HSE gives Nb4Mo8Ir3Rh (space group Cm) a density of states within about 0.4 eV of the Fermi energy of 0.784 states/eV per atom.
GGA-PBEsol gives Sr5Au2Ag (space group Fmmm) a density of states within about 0.4 eV of the Fermi energy of 0.640 states/eV per atom.